Simulation summary

crystal  space group  system  method  remark  result
loss of one H atom from adsorbed SiH2F to the Co/Si-terminated CoSi2(110) surface, leaving SiHF* and H*  -  -  harmonic transition-state theory on RPBE//rev-vdW-DF2  -  log10 of the forward rate constant in s⁻¹ at 200 °C 12.1; log10 of the forward rate constant in s⁻¹ at 300 °C 12.4; log10 of the forward rate constant in s⁻¹ at 400 °C 12.7; lg(k_rev/s⁻¹) at 300 °C, site-normalised, unit coverages 13.1
β-Si3N4(10-10) with NH2 and NH coverages of 4.5 and 4.5 nm⁻²  -  band of the Hf-Cl stretch of Cl bonded to Hf (mixed with the wag of NH2 bonded to Si; the higher in wavenumber of 2 such; 2 modes per cell) at the reacting site after the step N-H* + HfCl4 → N-HfCl3* + HCl, 1.3 nm² surface cell  DFT (PBEsol)  the product may have lower forms  mean bond distance of the stretching bonds 2.317 angstrom
aqueous reaction Si(NH2)3-NH2 + OH⁻ (Si–N scission, SiN_x cluster model)  -  2 added explicit waters, c(etchant) = 1 mol/L, along the associative path  PBE0-D3(BJ)/SMD//B3LYP-D4  this method missed its lab check; the change with temperature is unreliable; ωB97M-V's Si-N barriers are far below those from measured etch rates  log10 of the pseudo-first-order Eyring rate constant per bond in s⁻¹ at 80 °C and 1 mol/L etchant 0.3
amorphous HfO2 on an amorphous InGa3Zn2O8 substrate  -  In atom (bonded to 6 O at 2.04 to 2.38 Å; 1.5 Å from the defect's centre; 2.3 Å into the amorphous InGa3Zn2O8 from the interface) at a Ga vacancy with added 2 H (charge +2; spin moment 1 μB; 2.3 Å into the amorphous InGa3Zn2O8 from the interface) in a stack  HSE06 ΔSCF  atoms' shifts narrowly missed their lab check; one small model of the interface; the mean of any spin-split line; includes a wider rearrangement of the stack; an unsure alignment; atoms move off their sites; the passivant doesn't stay bonded at the defect  In 3d core-level shift (CLS) referenced to the same atom in the defect-free cell 0.21 eV
hydroxylated rutile SnO2(110) with terminal OH at 4.7 nm⁻² and bridging OH at 4.7 nm⁻²  -  reaction OH* + HCOOH → O2CH* + H2O (surface group's replacement), 1.29 nm² supercell  rev-vdW-DF2//r2SCAN+rVV10  not checked against measurements; sensitive to the slab's thickness  ΔE_ads before reaction (negative if bound) -0.64 eV; reaction energy with both reactants and products at infinite separation 0.11 eV; reaction energy at the most stable site found, from separated reactants to separated products -0.10 eV; ΔE_rxn from the separated reactants to the adsorbed products, prior to desorption -0.64 eV; product desorption energy 0.74 eV
(101) surface of α-cristobalite SiO2 with a single-silanol density of 4.9 nm⁻²  -  N atom (in C6H18N3O3Zr; bonded to 2 C and Zr; one of 3 alike) of the adsorbed product of the step O-Zr(NMe2)3* + O3 → O-Zr(NMe2)2(NMeCH2-OOOH)* (earlier: Zr(NMe2)4 binds at O-H and loses NMe2 as HNMe2), 0.61 nm⁻² coverage  PBEsol ΔSCF on r2SCAN+rVV10 geometries  not checked against measurements; the product may have lower forms  N 1s BE shift vs. N bonded to 2 C and Zr in TDMAZ vapor 0.47 eV
hydroxylated wurtzite ZnO(10-10), with 3.0 terminal OH, 3.0 bridging OH and 3.0 H2O per nm²  -  etch step *Zn + *OH + HI(g) → *Zn-I + H2O(g) (HI turning OH into H2O), cell area 1.34 nm²  rev-vdW-DF2//r2SCAN+rVV10  not checked against measurements  energy of adsorption before reaction (negative = favourable) -0.20 eV; E_rxn (non-interacting products minus non-interacting reactants) -1.01 eV; ΔE (separated reactants → adsorbed products) -1.04 eV; desorption energy of the gas-phase product 0.03 eV
diamond-cubic Ge  Fd-3m  H_{i}-Sn_{Ge} complex, at the measured lattice, charge 0, spin 1/2, about C3v symmetry, nucleus: Ge with 1 H at 1.64 Å, 3 Ge at 2.45 Å and 1 Sn at 2.84 Å, 2.84 Å from the atom with the most spin  r2SCAN on HSE06 geometries  this charge is never the stable one; sensitive to the k-mesh; rough, as it's sensitive to the k-mesh; the isotropic part lacks core polarization  a_iso(⁷³Ge) 10.2 MHz; ⁷³Ge anisotropic hf coupling A_aniso (A∥ = A_iso + 2A_aniso) 1.62 MHz
monoclinic HfO2  P21/c  Mg on Hf's site next to W on Hf's site, charge 0  DFT (r2SCAN)  such values missed their lab check, which had only other elements  initial-state Hf 4f core-level binding-energy shift relative to the perfect crystal (single atom 4.4 Å from the defect center, lower value of the 2 inequivalent sites at that distance) -0.22 eV; initial-state chemical shift of the hafnium 4f binding energy, referenced to the perfect lattice, for the atom with the higher value of 2 distinct kinds lying 4.4 Å from the centre of the defect -0.12 eV
GaF3(01-12) with one added GaF3 unit  -  reaction Ga* + 3 F* + SiBr4(g) → GaF2Br(g) + SiFBr3(g) at the added Ga atom (originally bonded to 6 F), 2.01 nm² cell  ωB97M-V//r2SCAN+rVV10  r2SCAN+rVV10 missed its lab check on which materials etch  net reaction energy per atom removed 1.69 eV
a-InGaZnO (In:Ga:Zn = 1:4:1)  -  O atom (neighbours Ga at 1.85 Å (which has 5 O), Ga at 1.87 Å (4 O), In at 2.27 Å (6 O)), quenched structure 3, no defects, broadening of 1 eV, energy axis shifted so the ZnO peak matches experiment  r2SCAN with a full core hole  not checked against measurements; a learned potential made the glass  absolute height of the 1st of 2 peaks in the oxygen K-edge absorption spectrum 0.99 Mb; O K-edge XAS peak cross-section (peak 2 of 2) 0.68 Mb
cubic Fe  Im-3m  fully relaxed (112)[11-1] shear deformation  RPBE  functionals differ widely for this metal  true shear stress at a shear strain of 1.4% 0.94 GPa; true shear stress at a shear strain of 3.5% 2.33 GPa; true shear stress at a shear strain of 7% 4.35 GPa; true shear stress at a shear strain of 10.5% 6.20 GPa; true shear stress at a shear strain of 14% 8.00 GPa; true shear stress at a shear strain of 17.5% 9.68 GPa